Simulation summary

Sr$_{2}$LaAlO$_{5}$ [P2$_{1}$/c, monoclinic] | r²SCAN | magnetic moment 0.0 μB/atom
P$_{2}$S$_{5}$ [Fdd2, orthorhombic] | r²SCAN+rVV10 | magnetic moment 0.0 μB/atom
Mn$_{4}$GeSe$_{2}$ [I4/mmm, tetragonal] | r²SCANh | magnetic moment 0.0 μB/atom
FeScSe$_{3}$ [P2$_{1}$/m, monoclinic] | r²SCAN+rVV10 | magnetic moment 0.0 μB/atom
Co$_{4}$Sn$_{5}$ [P$\bar{4}$c2, tetragonal] | r²SCAN | magnetic moment 0.0 μB/atom
AlGe [Cmcm, orthorhombic] | r²SCAN | magnetic moment 0.0 μB/atom
YGa$_{3}$Ge [P2$_{1}$/m, monoclinic] | r²SCAN | magnetic moment 0.0 μB/atom
Fe3IrCd [Cmcm] | r²SCAN (remark: the magnetic order is undecided) | magnetic moment 1.9 μB/atom
Ti$_{5}$CoC$_{5}$ [P4/nmm, tetragonal] | r²SCAN (remark: the magnetic order is undecided) | magnetic moment 0.2 μB/atom
Tm$_{4}$OsTe [Pnma, orthorhombic] | r²SCAN (remark: 4f moments left out) | magnetic moment 0.0 μB/atom
Ba$_{3}$Ru$_{2}$P$_{4}$ [P4$_{1}$2$_{1}$2, tetragonal] | r²SCAN | magnetic moment 0.0 μB/atom
MgAuInS$_{2}$ [P2$_{1}$/m, monoclinic] | r²SCAN+rVV10 | magnetic moment 0.0 μB/atom
MnFe2Se4 [Pban] | r²SCAN+rVV10 | magnetic moment 0.0 μB/atom
YNiZn$_{4}$ [Cmmm, orthorhombic] | r²SCAN | magnetic moment 0.0 μB/atom
Al$_{2}$HfTe$_{5}$ [Pnma, orthorhombic] | r²SCAN+rVV10 | magnetic moment 0.0 μB/atom
C15 HoIr$_{2}$ | r²SCAN (remark: 4f moments left out) | magnetic moment 0.0 μB/atom [measured: saturation moment per atom 2.48 μB (cubic Laves)]